Ni(NH₂OH)(H₂O)₅²⁺ (aq) (octahedral, triplet, ligand bound by 1 amine N, protonated at O on N; ligand, in any protonation state: hydroxylamine) was studied in B3LYP-D4/C-PCM with 12 explicit outer waters, where its mean coordination bond length ⟨Ni–N(amine)⟩ equals 2.088 Å, its average Ni–OH₂ bond length equals 2.119 Å, its number of H-bonds donated by the solute to the outer waters equals 11 and its number of hydrogen bonds accepted from outer-sphere water molecules equals 6.